Simulation summary

Q: What does HISS give for Pt2VS4Te2 [C2/m, monoclinic]?
A: The maximum site-projected spin moment is 1.879 μ_B.

Q: What does MS-B86bl give for VH4O2I2 [C2/m, monoclinic] (remark: doubtful)?
A: The me* is 1.44 m_e.

Task: estimate the HSE06 hybrid DFT result for a neutral native oxygen interstitial in Ga4CdO7 [C2/c, monoclinic] (24-atom supercell, referenced to the pure elements).
Answer: defect formation energy 1.94 eV

Q: What does rVV10 give for a free-standing 2D crystal of GaIn7Se8 [Cm, monoclinic] (1L)?
A: The mh* (harmonic average over directions) is 3.616 m_e.